Simulation summary

WN2 (P63/mmc), (11-20) surface, 4.4 Å film by PBEsol → average nearest-neighbour interatomic distance 1.530 angstrom, separation of the film's two opposite outermost atomic planes 2.884 angstrom, closest atom–atom distance 1.305 angstrom
TiHf$_2$N$_3$(001) (Immm), 4.7 Å film by PBEsol → average nearest-neighbour interatomic distance 2.142 angstrom, separation of the film's two opposite outermost atomic planes 2.946 angstrom, closest atom–atom distance 2.136 angstrom
Bi$_2$SbAs$_3$Se$_2$Te$_7$, two-dimensional crystal by PBE → average nearest-neighbour interatomic distance 2.864 angstrom, vertical height h between the lowest and highest atoms 7.318 angstrom, lattice constant a 4.171 angstrom, cell parameter along the b axis 21.93 angstrom, average nearest-neighbor distance around Sb (CN = 6) 3.032 angstrom, average nearest-neighbor distance around As (CN = 6) 2.932 angstrom
hcp Ru(0001) (P6$_3$/mmc), 4.2 Å film by PBEsol → average nearest-neighbour interatomic distance 2.508 angstrom, separation of the film's two opposite outermost atomic planes 1.970 angstrom, closest atom–atom distance 2.508 angstrom
ZrTi$_2$CN$_2$(11-20) (P3m1), 7.7 Å film by PBEsol → average nearest-neighbour interatomic distance 2.055 angstrom, separation of the film's two opposite outermost atomic planes 6.287 angstrom, closest atom–atom distance 1.958 angstrom
Sc$_2$YN$_3$(001) (Immm), 19.5 Å film by PBEsol → average nearest-neighbour interatomic distance 2.206 angstrom, separation of the film's two opposite outermost atomic planes 17.83 angstrom, closest atom–atom distance 2.122 angstrom
Cu$_3$InO$_2$(0001) (R-3m), 6.5 Å film by PBEsol → average nearest-neighbour interatomic distance 1.915 angstrom, separation of the film's two opposite outermost atomic planes 4.061 angstrom, closest atom–atom distance 1.824 angstrom
FeNi$_3$, (111) slab, about 8 Å thick, with Co for the outermost Ni by PBE → average nearest-neighbour interatomic distance 2.455 angstrom, vertical height h between the lowest and highest atoms 6.071 angstrom, substituent–host NN distance in the slab 2.440 angstrom
AgAu$_2$(0001) (P-3m1), 14.1 Å film by r2SCAN → average nearest-neighbour interatomic distance 2.893 angstrom, separation of the film's two opposite outermost atomic planes 11.94 angstrom, closest atom–atom distance 2.893 angstrom
PtCoSi$_2$(010) (Pmc2$_1$), 17.7 Å film by PBEsol → average nearest-neighbour interatomic distance 2.290 angstrom, separation of the film's two opposite outermost atomic planes 16.45 angstrom, closest atom–atom distance 2.255 angstrom
MgS, (001) film, about 10 Å thick, with Mn for the outermost Mg by PBEsol → average nearest-neighbour interatomic distance 2.500 angstrom, vertical height h between the lowest and highest atoms 7.857 angstrom, substituent–host NN distance in the slab 2.450 angstrom
Fe$_3$Mn(11-20) (P-6m2), 7.3 Å film by PBEsol (remark: doubtful) → average nearest-neighbour interatomic distance 2.322 angstrom, separation of the film's two opposite outermost atomic planes 5.898 angstrom, closest atom–atom distance 2.281 angstrom
ZrO2 (Pca21), (010) surface, 10.2 Å film by PBE → average nearest-neighbour interatomic distance 2.070 angstrom, separation of the film's two opposite outermost atomic planes 9.405 angstrom, closest atom–atom distance 1.973 angstrom
rutile TiO2 (P42/mnm), (001) surface, 7.4 Å film by PBE → average nearest-neighbour interatomic distance 1.879 angstrom, separation of the film's two opposite outermost atomic planes 5.949 angstrom, closest atom–atom distance 1.809 angstrom
Mn$_3$CrTe$_4$(10-10) (P-3m1), 3.6 Å film by PBEsol (remark: not the ground state) → average nearest-neighbour interatomic distance 2.750 angstrom, separation of the film's two opposite outermost atomic planes 2.596 angstrom, closest atom–atom distance 2.742 angstrom
rock-salt PbS (Fm-3m), (001) surface, 11.7 Å film by LDA → average nearest-neighbour interatomic distance 2.712 angstrom, separation of the film's two opposite outermost atomic planes 8.649 angstrom, closest atom–atom distance 2.705 angstrom